DFT results

Pd3Cu7 (C2/m) (+2.4% uniaxial strain along [001]) was studied in r²SCAN+D3(BJ), where its mean atomic volume equals 12.4 A^3/atom.
Rb3O4F (I4/mmm) was studied in PBEsol, where its mean atomic volume equals 19.8 A^3/atom.
Within rMS-RPBEl, Ti2CoZn (P4/mmm) is found to have a mean atomic volume of 14.2 A^3/atom.
Sc4ZrSe (C2/c) was studied in r2SCAN, where its mean atomic volume equals 24.3 A^3/atom.